Computed values

With r²SCAN-D4//ωB97X-D3(BJ), we obtain for gaseous TaEtCl (name: chloro(ethyl)tantalum) (remark: not checked against measurements; a ground state's spin is unsure) an ionization energy without geometry relaxation of 7.12 eV, an adiabatic IP (cation undergoes rearrangement) of 6.81 eV, a vertical EA of 0.60 eV, an adiabatic electron affinity of 0.53 eV and an E(neutral) − E(anion) at the anion's equilibrium geometry of 0.96 eV.
With B3LYP-D4/C-PCM with no outer waters, we obtain for aqueous-phase [Ba(C2H3O2)(H2O)7]+ (distorted dodecahedral, singlet, ligand bound by 1 carboxyl O; ligand, in any protonation state: acetate) a Ba–O coordination distance for the bound carboxyl group of 2.761 Å, a length of the shortest Ba–OH₂ bond of 2.796 Å and a max. barium–water bond length r(Ba–Ow) of 2.933 Å.